Simulation summary

crystal, symmetry, functional, colour parameter L*, a* value, "CIELAB b* (+ yellow, − blue)", chroma in the CIE L*a*b* colour space
MoMnFe2, F-43m, r2SCAN, 81, 3, -1, 3
BaSr2Ag2, P2_1/m, r2SCAN, 82, -1, 9, 9